DFT results

With HSE06 on r²SCAN geometries, we obtain for a Ga atom (bonded to 5 O; 2.80 Å from the defect) at interstitial H (charge +1; as a hydroxyl; nearest metals Ga at 2.5 Å, Ga at 2.5 Å, Ga at 2.6 Å, Ga at 2.8 Å and Ga at 2.8 Å) in Ga$_2$O$_3$ in the amorphous phase (remark: such values missed their lab check; a learned potential made the glass) a C_Q (e²qQ/h) of ⁷¹Ga of 22.6 MHz.
Calculations on a Ga atom (bonded to 5 O at 1.87 to 2.08 Å) in amorphous gallium zinc oxide with an atomic Ga:Zn ratio of 2:1 (quenched, defect-free, sample ID 5) with DFT-r2SCAN (remark: such values missed their lab check; a learned potential made the glass) yield a C_Q (e²qQ/h) of ⁷¹Ga of -19.6 MHz and an asymmetry parameter of the nuclear quadrupole interaction of 0.57.
Calculations on a Ga atom (bonded to 4 O at 1.81 to 1.91 Å) in amorphous In-Ga-Zn oxide (In:Ga:Zn = 3:2:1) (defect-free, quenched sample 8) with DFT-r2SCAN (remark: such values missed their lab check; a learned potential made the glass) yield a C_Q (e²qQ/h) of ⁷¹Ga of 21.5 MHz and an asymmetry parameter of the nuclear quadrupole interaction of 0.88.
With LAK on r²SCAN geometries, we obtain for a Ga atom (bonded to 4 O; 3.06 Å from the defect) at interstitial H (charge +1; as a hydroxyl; nearest metals Zn at 2.3 Å, Zn at 2.5 Å, Zn at 2.8 Å, Ga at 3.1 Å and Zn at 3.1 Å) in amorphous 3:1:2 indium-gallium-zinc oxide (remark: such values missed their lab check; a learned potential made the glass) a C_Q (e²qQ/h) of ⁷¹Ga of 17.4 MHz.
With LAK on r²SCAN geometries, we obtain for a Ga atom (bonded to 4 O; 2.95 Å from the defect) at an O vacancy holding one H (charge +1; as H on metal; the missing O was bonded to 4 Zn; nearest metals Zn at 1.9 Å, Zn at 2.0 Å, Zn at 2.0 Å, Zn at 2.4 Å and Zn at 3.1 Å) in amorphous gallium zinc oxide with an atomic Ga:Zn ratio of 1:5 (remark: such values missed their lab check; a learned potential made the glass) a C_Q (e²qQ/h) of ⁷¹Ga of 12.3 MHz.
With HSE06 on r²SCAN geometries, we obtain for a Ga atom (bonded to 4 O; to 5 O without the defect; 3.20 Å from the defect) at interstitial H (charge -1; as a hydroxyl; nearest metals In at 2.6 Å, In at 2.6 Å, Ga at 2.7 Å, Ga at 2.8 Å and Ga at 3.0 Å) in amorphous In-Ga-Zn oxide (In:Ga:Zn = 1:2:1) (remark: such values missed their lab check; a learned potential made the glass; metals trap two of the electrons, and in HSE06 such forms are almost never as stable as charge +1; includes a lasting rearrangement of the glass) a C_Q (e²qQ/h) of ⁷¹Ga of 10.2 MHz.
Calculations on a Ga atom (bonded to 4 O; to 5 O without the defect; 2.19 Å from the defect) at an O vacancy (charge +2; the missing O was bonded to 3 Ga; nearest metals Ga at 2.0 Å, Ga at 2.2 Å, Ga at 2.2 Å, Ga at 3.1 Å and Ga at 3.6 Å) in amorphous Ga-Zn oxide (Ga:Zn = 5:1) with DFT-r2SCAN (remark: such values missed their lab check; a learned potential made the glass) yield a C_Q (e²qQ/h) of ⁷¹Ga of 22.2 MHz and an asymmetry parameter of the nuclear quadrupole interaction of 0.48.
Calculations on a Ga atom (neighbours O at 1.83, 1.91 and 2.02 Å; H at 1.55 Å; nearest metal Ga at 2.92 Å; 1.55 Å from the defect) at an O vacancy holding two H (charge 0; as two H on metals; the missing O was bonded to 3 Ga; nearest metals Ga at 1.9 Å, Ga at 2.3 Å, Ga at 2.7 Å, Ga at 3.0 Å and Ga at 3.3 Å) in amorphous indium gallium oxide with an atomic In:Ga ratio of 1:2 with LAK on r²SCAN geometries (remark: such values missed their lab check; a learned potential made the glass; includes a lasting rearrangement of the glass) yield a C_Q (e²qQ/h) of ⁷¹Ga of -38.1 MHz and an asymmetry parameter of the nuclear quadrupole interaction of 0.60.
With HSE06 on r²SCAN geometries, we obtain for a Ga atom (bonded to 4 O; 3.53 Å from the defect) at interstitial H (charge +1; as a hydroxyl; nearest metals Ga at 2.4 Å, In at 2.8 Å, Ga at 2.8 Å, Ga at 3.0 Å and In at 3.1 Å) in amorphous 1:4:1 indium-gallium-zinc oxide (remark: such values missed their lab check; a learned potential made the glass) a C_Q (e²qQ/h) of ⁷¹Ga of 16.3 MHz.
With DFT-r2SCAN, we obtain for a Ga atom (bonded to 4 O at 1.82 to 1.87 Å) in amorphous 2:1:3 indium-gallium-zinc oxide (quenched, defect-free, sample ID 3) (remark: such values missed their lab check; a learned potential made the glass) a C_Q (e²qQ/h) of ⁷¹Ga of -14.0 MHz and an asymmetry parameter of the nuclear quadrupole interaction of 0.69.
With HSE06 on r²SCAN geometries, we obtain for a Ga atom (bonded to 5 O; 3.57 Å from the defect) at an O vacancy (charge +2; the missing O was bonded to 1 In and 2 Ga; nearest metals Ga at 2.5 Å, In at 2.7 Å, In at 3.4 Å, Ga at 3.6 Å and Ga at 3.7 Å) in amorphous indium gallium oxide with an atomic In:Ga ratio of 1:5 (remark: such values missed their lab check; a learned potential made the glass; includes a lasting rearrangement of the glass) a C_Q (e²qQ/h) of ⁷¹Ga of 11.3 MHz.
With HSE06 on r²SCAN geometries, we obtain for a Ga atom (bonded to 4 O; 3.36 Å from the defect) at interstitial H (charge -1; as a hydroxyl; nearest metals Ga at 2.5 Å, Zn at 2.6 Å, Zn at 2.8 Å, Zn at 2.8 Å and Ga at 3.1 Å) in amorphous Ga-Zn oxide (Ga:Zn = 1:1) (remark: such values missed their lab check; a learned potential made the glass; metals trap two of the electrons; includes a lasting rearrangement of the glass) a C_Q (e²qQ/h) of ⁷¹Ga of -12.8 MHz.
With HSE06 on r²SCAN geometries, we obtain for a Ga atom (bonded to 4 O; 3.51 Å from the defect) at an O vacancy holding one H (charge +1; as H on metal; the missing O was bonded to 1 Ga and 3 Zn; nearest metals Zn at 1.6 Å, Ga at 2.3 Å, Zn at 2.5 Å, Ga at 3.0 Å and Zn at 3.2 Å) in amorphous 1:3:6 indium-gallium-zinc oxide (remark: such values missed their lab check; a learned potential made the glass) a C_Q (e²qQ/h) of ⁷¹Ga of -18.0 MHz.
With LAK on r²SCAN geometries, we obtain for a Ga atom (bonded to 4 O; 2.89 Å from the defect) at an O vacancy holding one H (charge -1; as H on metal; the missing O was bonded to 1 In, 1 Ga and 1 Zn; nearest metals Ga at 1.6 Å, In at 1.9 Å, Zn at 1.9 Å, Ga at 3.2 Å and In at 3.5 Å) in a-InGaZnO$_4$ cooled at a rate of 3 × 10¹² K/s (remark: such values missed their lab check; a learned potential made the glass; metals trap two of the electrons, and in HSE06 such forms are almost never as stable as charge +1; includes a lasting rearrangement of the glass) a C_Q (e²qQ/h) of ⁷¹Ga of 11.1 MHz.
With HSE06 on r²SCAN geometries, we obtain for a Ga atom (bonded to 5 O; 2.63 Å from the defect) at an O vacancy holding one H (charge +1; as H on metal; the missing O was bonded to 2 In and 2 Ga; nearest metals Ga at 1.6 Å, In at 2.2 Å, In at 2.3 Å, Ga at 2.6 Å and Ga at 3.6 Å) in amorphous In-Ga oxide (In:Ga = 1:1) (remark: such values missed their lab check; a learned potential made the glass) a C_Q (e²qQ/h) of ⁷¹Ga of 23.7 MHz.
With HSE06 on r²SCAN geometries, we obtain for a Ga atom (bonded to 4 O; 2.61 Å from the defect) at interstitial H (charge +1; as a hydroxyl; nearest metals Zn at 2.4 Å, Zn at 2.6 Å, Ga at 2.6 Å, In at 2.8 Å and Ga at 2.8 Å) in amorphous 1:1:2 indium-gallium-zinc oxide (remark: such values missed their lab check; a learned potential made the glass) a C_Q (e²qQ/h) of ⁷¹Ga of -17.7 MHz.
With LAK on r²SCAN geometries, we obtain for a Ga atom (bonded to 4 O; 2.46 Å from the defect) at interstitial H (charge +1; as a hydroxyl; nearest metals Zn at 2.3 Å, Zn at 2.4 Å, Ga at 2.5 Å, Zn at 2.5 Å and Zn at 2.5 Å) in amorphous gallium zinc oxide with an atomic Ga:Zn ratio of 1:2 (remark: such values missed their lab check; a learned potential made the glass) a C_Q (e²qQ/h) of ⁷¹Ga of -12.4 MHz.
Calculations on a Ga atom (bonded to 4 O; 3.39 Å from the defect) at an O vacancy holding one H (charge +1; as H on metal; the missing O was bonded to 2 Ga and 1 Zn; nearest metals Ga at 1.7 Å, Zn at 2.1 Å, Ga at 2.8 Å, Zn at 2.9 Å and In at 3.4 Å) in amorphous In-Ga-Zn oxide (In:Ga:Zn = 2:1:2) with HSE06 on r²SCAN geometries (remark: such values missed their lab check; a learned potential made the glass; includes a lasting rearrangement of the glass) yield a C_Q (e²qQ/h) of ⁷¹Ga of -17.2 MHz.
Calculations on a Ga atom (bonded to 4 O; 2.31 Å from the defect) at interstitial H (charge -1; as a hydroxyl; nearest metals Ga at 2.3 Å, In at 2.7 Å, In at 2.8 Å, In at 2.9 Å and In at 3.1 Å) in amorphous indium gallium oxide with an atomic In:Ga ratio of 3:1 with HSE06 on r²SCAN geometries (remark: such values missed their lab check; a learned potential made the glass; metals trap two of the electrons, and in HSE06 such forms are almost never as stable as charge +1; includes a lasting rearrangement of the glass) yield a C_Q (e²qQ/h) of ⁷¹Ga of -21.7 MHz.
With HSE06 on r²SCAN geometries, we obtain for a Ga atom (bonded to 4 O at 1.82 to 1.86 Å) in amorphous In-Ga oxide (In:Ga = 2:1) (defect-free, quenched sample 6) (remark: such values missed their lab check; a learned potential made the glass; the sign means little, as η is near 1) a C_Q (e²qQ/h) of ⁷¹Ga of -4.6 MHz.
Calculations on a Ga atom (neighbours O at 1.88, 1.91, 1.98 and 2.06 Å; H at 1.70 Å; nearest metal Ga at 3.25 Å; 1.7 Å from the defect) at interstitial H (charge -1; as H on metal; nearest metals Ga at 1.7 Å, In at 2.2 Å, Ga at 2.8 Å, Zn at 2.9 Å and In at 3.0 Å) in amorphous In-Ga-Zn oxide (In:Ga:Zn = 2:3:1) with HSE06 on r²SCAN geometries (remark: such values missed their lab check; a learned potential made the glass; usually not the lowest form at this charge; includes a lasting rearrangement of the glass) yield a C_Q (e²qQ/h) of ⁷¹Ga of -17.6 MHz and an asymmetry parameter of the nuclear quadrupole interaction of 0.41.